Compound & Space group & System & Functional & Remark & Result & lab value \\
\hline
B2 CoFe & - & -1% biaxial strain parallel to (001) & PBE & - & density of states within about 0.2 eV of the Fermi energy 0.731 states/eV per atom; mean magnitude of the group velocity on the Fermi surface 3.784 10⁵ m/s; DOS spin polarization near E$_{F}$ -57.12 %; largest local spin magnetic moment μ$_{spin}$ 2.768 Bohr magnetons; strain-induced change in total energy 2.110 meV per atom; mean in-plane normal stress in the tension-positive convention -2.655 GPa & unstrained CoFe (Pm-3m): ordered moment 2.9 μB (for Fe) \\
In2SSeTe & R3m & - & LDA & - & density of states within about 0.2 eV of the Fermi energy 0.232 states/eV per atom & - \\
IrCo$_{2}$Si$_{6}$ & Immm & - & PBEsol & - & density of states within about 0.2 eV of the Fermi energy 0.332 states/eV per atom & - \\
MnFe$_{2}$Pt & P3m1 & using the MnFe$_{2}$Co cell parameters & LDA & doubtful & density of states within about 0.2 eV of the Fermi energy 0.990 states/eV per atom; mean magnitude of the group velocity on the Fermi surface 3.538 10⁵ m/s & - \\
TiMoN$_{2}$ & P-6m2 & +1.5% axial strain in the [0001] direction & PBE & - & density of states within about 0.2 eV of the Fermi energy 0.447 states/eV per atom; strain-induced change in total energy 4.005 meV per atom; axial stress under uniaxial loading (tensile positive) 8.812 GPa & - \\
Mn$_{2}$SiB & Pmn2$_{1}$ & using the Mn$_{2}$GaB cell parameters & PBEsol & - & density of states within about 0.2 eV of the Fermi energy 0.755 states/eV per atom; DOS spin polarization near E$_{F}$ -20.69 %; largest local spin magnetic moment μ$_{spin}$ 1.945 Bohr magnetons & - \\
Cu$_{2}$NBr & C2 & - & r²SCAN+D3(BJ) & - & density of states within about 0.2 eV of the Fermi energy 0.524 states/eV per atom; mean magnitude of the group velocity on the Fermi surface 4.813 10⁵ m/s & - \\
VGa$_{3}$ & Pm-3n & - & WC & not the ground state & density of states within about 0.2 eV of the Fermi energy 1.154 states/eV per atom; DOS spin polarization near E$_{F}$ 30.48 %; largest local spin magnetic moment μ$_{spin}$ 1.774 Bohr magnetons & - \\
Pb5As & R32 & - & PBEsol & - & density of states within about 0.2 eV of the Fermi energy 0.522 states/eV per atom & - \\
Sn$_{2}$S$_{3}$Se & - & nanosheet, using the W$_{2}$S$_{3}$Se cell parameters & LDA & - & density of states within about 0.2 eV of the Fermi energy 0.261 states/eV per atom & - \\
SnGe & P6$_{3}$/mmc & - & r2SCAN & - & density of states within about 0.2 eV of the Fermi energy 0.453 states/eV per atom; mean magnitude of the group velocity on the Fermi surface 10.51 10⁵ m/s; G$_{H}$ 19.06 GPa; aggregate Young's modulus Y (VRH) 51.49 GPa; E − E$_{WZ}$ 247.5 meV per atom; VRH Poisson's ratio 0.350 & - \\
YAg$_{3}$B & Pm-3m & - & r2SCAN & - & density of states within about 0.2 eV of the Fermi energy 0.374 states/eV per atom & - \\
trigonal WVS₃Se & P3m1, No. 156 & using the TaWS₃Se cell parameters & LDA & - & density of states within about 0.2 eV of the Fermi energy 0.563 states/eV per atom; largest local spin magnetic moment μ$_{spin}$ 0.000 Bohr magnetons; DOS spin polarization near E$_{F}$ -32.94 % & - \\
Ge3C & P3m1 & at 4 GPa & LDA & - & density of states within about 0.2 eV of the Fermi energy 0.180 states/eV per atom & - \\
ZnIn & Pmma & using the MgZn cell parameters & vdW-DF-cx & - & density of states within about 0.2 eV of the Fermi energy 0.369 states/eV per atom & - \\
CuInF4 & Cmmm & +5.4% shear strain between [010] and [100] & PBE+U & doubtful & density of states within about 0.2 eV of the Fermi energy 0.203 states/eV per atom; DOS spin polarization near E$_{F}$ -76.65 % & - \\
CaZn$_{2}$Sb$_{2}$ & P-3m1 & under 2 GPa pressure & LDA & doubtful & density of states within about 0.2 eV of the Fermi energy 0.051 states/eV per atom & - \\
HfNbSi$_4$W$_2$ & Pmm2 & - & PBE & - & density of states within about 0.2 eV of the Fermi energy 0.404 states/eV per atom & - \\
Pb$_{2}$AsVO$_{6}$ & Pmm2 & using the Pb$_{2}$AsTaO$_{6}$ cell parameters & PBEsol & - & density of states within about 0.2 eV of the Fermi energy 0.207 states/eV per atom; DOS spin polarization near E$_{F}$ 68.05 %; largest local spin magnetic moment μ$_{spin}$ 0.207 Bohr magnetons & - \\
Ru$_{2}$NiCo & R-3m & - & LDA & - & density of states within about 0.2 eV of the Fermi energy 1.343 states/eV per atom; mean magnitude of the group velocity on the Fermi surface 3.367 10⁵ m/s; DOS spin polarization near E$_{F}$ 2.33 %; largest local spin magnetic moment μ$_{spin}$ 0.728 Bohr magnetons & - \\
Ni$_{4}$MnGe$_{3}$ & I4/mmm & - & WC & doubtful & density of states within about 0.2 eV of the Fermi energy 1.185 states/eV per atom & - \\
TiWCo$_{3}$Al$_{3}$ & P-4m2 & - & PBEsol & - & density of states within about 0.2 eV of the Fermi energy 1.005 states/eV per atom; DOS spin polarization near E$_{F}$ -23.39 %; largest local spin magnetic moment μ$_{spin}$ 0.782 Bohr magnetons & - \\
TaMoB$_{4}$ & Pmmm & - & LDA (VWN) & - & density of states within about 0.2 eV of the Fermi energy 0.388 states/eV per atom & - \\
TiTaS$_{4}$ & P-6m2 & under 0.5 GPa pressure & PBEsol & - & density of states within about 0.2 eV of the Fermi energy 0.531 states/eV per atom & - \\
NiAgIn4 & I422 & -0.5% biaxial strain in the (001) plane & PBE & - & density of states within about 0.2 eV of the Fermi energy 0.499 states/eV per atom; strain-induced change in total energy 0.376 meV per atom; mean in-plane normal stress in the tension-positive convention -0.449 GPa & - \\
MoNiSi$_{2}$ & P4/mmm & - & PBE & - & density of states within about 0.2 eV of the Fermi energy 0.367 states/eV per atom; mean magnitude of the group velocity on the Fermi surface 5.109 10⁵ m/s & - \\
Ga$_{2}$PSb & P4/mmm & - & LDA & - & density of states within about 0.2 eV of the Fermi energy 0.521 states/eV per atom; mean magnitude of the group velocity on the Fermi surface 8.450 10⁵ m/s & - \\
Pd$_{2}$GeBi & Cm & -1% axial strain in the [100] direction & PBE & - & density of states within about 0.2 eV of the Fermi energy 0.353 states/eV per atom; strain-induced change in total energy 0.364 meV per atom; axial stress under uniaxial loading (tensile positive) -0.567 GPa & - \\
Cd$_{4}$CI$_{4}$ & I4/mmm & - & WC & doubtful & density of states within about 0.2 eV of the Fermi energy 0.138 states/eV per atom & - \\
PdPt & Imm2 & - & PBE & - & density of states within about 0.2 eV of the Fermi energy 1.771 states/eV per atom & - \\
LiSbS$_{2}$ & Pmmm & under 2 GPa pressure & LDA & - & density of states within about 0.2 eV of the Fermi energy 0.445 states/eV per atom; mean magnitude of the group velocity on the Fermi surface 4.894 10⁵ m/s & - \\
Ti$_{3}$Zn & Pm-3m & - & TPSS & - & density of states within about 0.2 eV of the Fermi energy 1.086 states/eV per atom & - \\